Q: What does r2SCAN meta-GGA give for Ni1 P2 Pd1 Sc2 (space group Pmn2₁, orthorhombic)?
A: The formation energy is -1.28 eV/atom.

Experimentally, BaH2 (distorted PbCl2 type, Pnma) has a density of 4.15 g/cm³.
Task: estimate the r2SCAN+rVV10 result for BaH2 (space group P63/mmc).
Answer: density 4.62 g/cm³, energy above competing phases 12 meV/atom and cohesive energy 2.95 eV/atom

Task: estimate the GGA-PBE result for Heusler Co2FeSn (space group Fm-3m).
Answer: density 9.01 g/cm³, energy above competing phases 75 meV/atom, cohesive energy 4.53 eV/atom and states at Fermi level 0.74 per eV per atom

Task: estimate the r2SCAN meta-GGA result for N5 Sc4 Ta3 (space group P3̄m1, trigonal).
Answer: volume 12.4 Å³/atom